hydroxylated wurtzite ZnO(10-10) with 3.0 terminal OH, 3.0 bridging OH and 3.0 H2O per nm², C atom (in C4H12NSi; bonded to 2 H, N and C; one of 2 alike) of the adsorbed product of the step O-H* + SiH2(NEt2)2 → O-SiH2(NEt2)* + HNEt2, coverage 0.75 × 10¹⁴ cm⁻²; PBEsol ΔSCF on r2SCAN+rVV10 geometries (remark: not checked against measurements; the product may have lower forms); C 1s CLS relative to the free SiH2(NEt2)2 molecule, C bound to 2 H, N and C -1.15 eV